Calculated properties

When rhombohedral Ga(NH₃)I₃ (R3) is calculated with HSE06 with spin-orbit coupling, the VBM Rashba splitting coefficient calculated with HSE06 is 0.51 eV Å, the HSE06-calculated overall uniaxial share of spin polarisation at the conduction band edge is 50 %, the Eg^dir − Eg (HSE06+SOC) is 0.04 eV, the overall single-axis fraction of the VBM spin texture (HSE06) is 49 % and the HSE06 VBM valley splitting is 0.000 meV.